Compound	Symmetry	System	Functional	Remark	Result
Y4O	Pm-3m	-	DFT-r2SCAN	-	Drude ħω_p (rms average over x, y and z) 3.856 eV; directionally averaged resistivity–mean free path product 10.83 10⁻¹⁶ Ω m²
Sc4O	Pm-3m	-	DFT-PBEsol	-	Drude ħω_p (rms average over x, y and z) 3.812 eV; directionally averaged resistivity–mean free path product 8.286 10⁻¹⁶ Ω m²
ZrNiCu4	F-43m	-	DFT-r2SCAN	doubtful: two programs disagree under PBEsol	Drude ħω_p (rms average over x, y and z) 2.547 eV
BaYCa2Pt	P4/mmm	-	DFT-r2SCAN	-	Drude ħω_p (rms average over x, y and z) 2.330 eV; unscreened plasma energy in the basal plane 2.067 eV; free-carrier plasma energy in the c direction 2.783 eV; directionally averaged resistivity–mean free path product 27.43 10⁻¹⁶ Ω m²; ρ_0λ within the basal plane 32.78 10⁻¹⁶ Ω m²; ρ × λ parallel to the c axis 20.68 10⁻¹⁶ Ω m²
SrGa2Si2	P-3m1	-	DFT-r2SCAN	doubtful	Drude ħω_p (rms average over x, y and z) 2.615 eV; unscreened plasma energy in the basal plane 2.847 eV
MgLaNiSi2	I-4m2	in the MgLaPdSi2 lattice	DFT-r2SCAN	doubtful	Drude ħω_p (rms average over x, y and z) 3.564 eV; unscreened plasma energy in the basal plane 3.746 eV
Zn3Al	R-3m	-	DFT-PBEsol	-	Drude ħω_p (rms average over x, y and z) 10.06 eV; unscreened plasma energy in the basal plane 10.22 eV; free-carrier plasma energy in the c direction 9.737 eV; directionally averaged resistivity–mean free path product 7.019 10⁻¹⁶ Ω m²; ρ_0λ within the basal plane 6.775 10⁻¹⁶ Ω m²; ρ × λ parallel to the c axis 7.562 10⁻¹⁶ Ω m²
ordered CuNiAs0.5P0.5	P4mm	-	DFT-PBEsol	-	Drude ħω_p (rms average over x, y and z) 5.514 eV; unscreened plasma energy in the basal plane 5.637 eV; free-carrier plasma energy in the c direction 5.260 eV; directionally averaged resistivity–mean free path product 8.008 10⁻¹⁶ Ω m²; ρ_0λ within the basal plane 7.564 10⁻¹⁶ Ω m²; ρ × λ parallel to the c axis 9.074 10⁻¹⁶ Ω m²
Ru2Co	C2/c	-	DFT-PBEsol	doubtful	Drude ħω_p (rms average over x, y and z) 5.034 eV
Pt2Si	P4/nmm	-	DFT-PBEsol	-	Drude ħω_p (rms average over x, y and z) 2.936 eV; unscreened plasma energy in the basal plane 3.006 eV; free-carrier plasma energy in the c direction 2.792 eV; directionally averaged resistivity–mean free path product 31.63 10⁻¹⁶ Ω m²; ρ_0λ within the basal plane 28.53 10⁻¹⁶ Ω m²; ρ × λ parallel to the c axis 40.38 10⁻¹⁶ Ω m²
CaZnAl	P4/nmm	-	DFT-PBEsol	doubtful	Drude ħω_p (rms average over x, y and z) 4.782 eV; unscreened plasma energy in the basal plane 5.497 eV; free-carrier plasma energy in the c direction 2.856 eV; ρ × λ parallel to the c axis 34.38 10⁻¹⁶ Ω m²
V3PdN	Pm-3m	-	DFT-PBEsol	-	Drude ħω_p (rms average over x, y and z) 4.027 eV; directionally averaged resistivity–mean free path product 8.814 10⁻¹⁶ Ω m²; Poisson's ratio ν_H in the Hill approximation 0.300; v_L (polycrystal) 7.279 km/s; transverse elastic wave velocity in the polycrystal 3.892 km/s; Debye temperature from elastic wave velocities 568.9 K